DFT results

a-B-H-N (21 at.% H and 10 at.% N, balance B, ρ = 1.824 g/cm³) was studied in r2SCAN+rVV10 (remark: a learned potential made the glass; the alloy has partly unmixed; this method failed its lab check; its conductivities tend to be low), where its AF thermal conductivity at 100 K equals 0.325 W/m-K, its AF thermal conductivity at 150 K equals 0.516 W/m-K, its AF thermal conductivity at 200 K equals 0.683 W/m-K, its AF thermal conductivity at 250 K equals 0.821 W/m-K, its AF thermal conductivity at 400 K equals 1.08 W/m-K and its AF thermal conductivity at 500 K equals 1.18 W/m-K. Within r2SCAN+rVV10, a-Ge0.21As0.26Te0.43Se0.1 (remark: a learned potential made the glass; this method failed its lab check; its conductivities tend to be low) is found to have an AF thermal conductivity at 600 K of 0.137 W/m-K. Within r2SCAN+rVV10, a-Si0.85O0.09H0.06 (ρ = 2.171 g/cm³) (remark: a learned potential made the glass; this method failed its lab check; its conductivities tend to be low) is found to have an AF thermal conductivity at 600 K of 0.698 W/m-K. Within r2SCAN+rVV10, amorphous Si55Al36Zr9 oxide (remark: a learned potential made the glass; this method failed its lab check; its conductivities tend to be low) is found to have an AF thermal conductivity at 100 K of 0.427 W/m-K, an AF thermal conductivity at 150 K of 0.597 W/m-K, an AF thermal conductivity at 200 K of 0.717 W/m-K, an AF thermal conductivity at 250 K of 0.806 W/m-K, an AF thermal conductivity at 400 K of 0.963 W/m-K and an AF thermal conductivity at 500 K of 1.02 W/m-K. Within r2SCAN+rVV10, a-Si0.61Al0.27B0.12O1.805 (remark: a learned potential made the glass; this method failed its lab check; its conductivities tend to be low) is found to have an AF thermal conductivity at 600 K of 1.07 W/m-K. Within r2SCAN+rVV10, a-C-Si-H (25 at.% Si and 14 at.% H, balance C, ρ = 2.290 g/cm³) (remark: a learned potential made the glass; this method failed its lab check; its conductivities tend to be low) is found to have an AF thermal conductivity at 600 K of 1.23 W/m-K. amorphous As38Te62 was studied in r2SCAN+rVV10 (remark: a learned potential made the glass; this method failed its lab check; its conductivities tend to be low), where its AF thermal conductivity at 600 K equals 0.139 W/m-K. Within r2SCAN+rVV10, a-Al0.78Zr0.22O1.61 (remark: a learned potential made the glass; this method failed its lab check; its conductivities tend to be low) is found to have an AF thermal conductivity at 100 K of 0.501 W/m-K, an AF thermal conductivity at 150 K of 0.783 W/m-K, an AF thermal conductivity at 200 K of 1.00 W/m-K, an AF thermal conductivity at 250 K of 1.17 W/m-K, an AF thermal conductivity at 400 K of 1.44 W/m-K and an AF thermal conductivity at 500 K of 1.53 W/m-K. a-Zn0.8Al0.15In0.05O1.1 was studied in r2SCAN+rVV10 (remark: a learned potential made the glass; this method failed its lab check; its conductivities tend to be low), where its AF thermal conductivity at 600 K equals 0.825 W/m-K. Within r2SCAN+rVV10, a-Si0.31Te0.05Se0.64 (remark: a learned potential made the glass; this method failed its lab check; its conductivities tend to be low) is found to have an AF thermal conductivity at 100 K of 0.115 W/m-K, an AF thermal conductivity at 150 K of 0.129 W/m-K, an AF thermal conductivity at 200 K of 0.138 W/m-K, an AF thermal conductivity at 250 K of 0.144 W/m-K, an AF thermal conductivity at 400 K of 0.152 W/m-K and an AF thermal conductivity at 500 K of 0.154 W/m-K. Within r2SCAN+rVV10, a-Nb0.69Ti0.31O2.345 (remark: a learned potential made the glass; this method failed its lab check; its conductivities tend to be low) is found to have an AF thermal conductivity at 100 K of 0.424 W/m-K, an AF thermal conductivity at 150 K of 0.592 W/m-K, an AF thermal conductivity at 200 K of 0.710 W/m-K, an AF thermal conductivity at 250 K of 0.794 W/m-K, an AF thermal conductivity at 400 K of 0.932 W/m-K and an AF thermal conductivity at 500 K of 0.977 W/m-K. Within r2SCAN+rVV10, amorphous Si50K30Na20 oxide (remark: a learned potential made the glass; this method failed its lab check; its conductivities tend to be low) is found to have an AF thermal conductivity at 600 K of 0.707 W/m-K.